When monoclinic Ba2BiTaO6 (space group C2/m) is calculated with DFT (PBE), the shortest distance from Bi to another atom is 2.366 Å.